First-principles data

[DFT (r2SCAN)] CsPbB3F12 (space group Cm): formation energy per atom = -3.1 eV/atom